ordered Hf₀.₅Zr₀.₅O₂ (No. 65), substitutional Re on the Hf site by DD-RSH-CAM -> distance from the Re atom to its nearest neighbour, O (charge 0) 2.04 Å, displacement of the Re atom from the lattice site (charge 0) 0.00 Å, distance from the Re atom to its nearest neighbour, O (charge -1) 2.06 Å, displacement of the Re atom from the lattice site (charge -1) 0.00 Å, distance from the Re atom to its nearest neighbour, O (charge -2) 2.14 Å, displacement of the Re atom from the lattice site (charge -2) 0.06 Å